intermetallic YbMgAu (Pnma) by r2SCAN → colour parameter L* 86, CIELAB a* -3, color parameter b* 0.00, C* 3
Np2Se5 (P42/nmc) by r2SCAN → colour parameter L* 61, CIELAB a* 12, color parameter b* 3, C* 12